According to PBE, a sheet of BiInSe3 (+1.6% biaxial strain in its plane) (remark: doubtful) has a valence band maximum below the vacuum level of 6.16 eV.